Crystal	Space group	System	expt.	Method	Remark	Result
WSeTe	C2/m	-	-	HSE06+D3(BJ)	doubtful: it includes the strain energy of another functional's geometry	formation energy -0.33 eV atom⁻¹
PtGeTe	P2₁3	neutral Geᵢ center, 24-atom cell, from the pure elements	-	r2SCAN+SOC	doubtful: it includes the strain energy of another functional's geometry	defect formation energy 3.56 eV
BaAlSiF	P4/nmm	neutral V_F center, 32-atom cell, from the pure elements	-	GGA-PBEsol	-	defect formation energy 5.14 eV
Mg4Pt2InAl	P-6m2	Cd substituting for In, 1 in 4	-	r²SCAN	-	electronic DOS in a window of about ±0.4 eV centered on the Fermi energy 0.317 states/eV per atom
ordered Sn₀.₄Ge₀.₆S₀.₄Se₀.₆	Cm	Ga_Ge center (site 1 of 3), 1 in 9	-	vdW-DF-C09	-	computed E_gap (HOMO-LUMO) 0.000 eV
Co₄NiCu₃	R-3m	Mn_Co center (next to 6 Co and 6 Cu), 1 in 16	-	r²SCAN	doubtful	net μ_spin per cell 32.27 Bohr magnetons
In₂F₃	C2/m	(010)-oriented surface, 4.3 Å film	-	GGA-PBEsol	-	electron affinity χ 3.72 eV
Pt₇Ag₅	P2/m	neutral Pt_Ag center (next to 8 Ag and 4 Pt), 24-atom cell, Pt-rich	-	PET-OMat-S (machine-learned potential)	-	defect formation energy 0.25 eV
Pb₃Zn₂S₅	C2/m	(010)-oriented surface, 4.1 Å film	-	rev-vdW-DF2	doubtful: it includes the strain energy of another functional's geometry	surface energy γ 0.31 J m-2
ScTaRuIr	F-43m	neutral V_Sc center, 32-atom cell, from the pure elements	-	optB88-vdW	doubtful: it includes the strain energy of another functional's geometry	defect formation energy 2.02 eV
monoclinic hafnium oxide	P2₁/c	As_O center (3-fold site), 1 in 16	-	GGA-PBEsol	-	net μ_spin per cell 1 Bohr magnetons; maximum site-projected spin moment 0.376 Bohr magnetons
shcherbinaite (vanadium pentoxide)	-	Ni_V center, 1 in 8	undoped V2O5 (Pmmn): band gap 2.1 eV	GW (G0W0 from r2SCAN)	-	computed largest eigenvalue gap in the neighborhood of the Fermi level 2.091 eV; computed E_gap (HOMO-LUMO) 2.091 eV
V₃Mo₂Ru	P4/mmm	-	-	PET-OMat-S (machine-learned potential)	-	average volume per atom 14.2 Å³/atom
CuAg₅ZnO₈	Immm	-	-	LDA	doubtful: it includes the strain energy of another functional's geometry	energy of mixing ΔE_mix (reference states: Cu₆ZnO₈ and Ag₆ZnO₈, both in space group Fm-3m) 2.040 meV per atom
Ni₂AuIn₄	R-3m	(10-11)-oriented surface, 3.6 Å film	-	GGA-PBEsol	-	workfunction 4.08 eV
WCo₅Pt₆	Cmmm	(010)-oriented surface, 11.3 Å film	-	PET-OMat-S (machine-learned potential)	-	surface energy γ 2.14 J m-2